DFT results

Task: estimate the ωB97M-V//r2SCAN+rVV10 result for the reaction O-SiH2I* + H2O + H2O → O-SiH2(OH)* + HI + H2O (co-reactant's ligand exchange; following O-H* + SiH2I2 → O-SiH2I* + HI; the grafted Si is bonded to one O of the surface) on SiO$_2$(101) surface (α-cristobalite) bearing 4.9 OH/nm² as single silanols (cell cross-section 1.63 nm² parallel to the surface) (remark: r2SCAN+rVV10 missed its lab check on barriers; a higher saddle may lie on the way).
Answer: E$_a$ (relative to an intermediate) 0.58 eV, E$_{TS}$ − E(separated reactants) -0.51 eV, barrier for the back reaction out of an intermediate 0.80 eV and overall energy barrier including desorption (largest rise from any state to a later one) 1.24 eV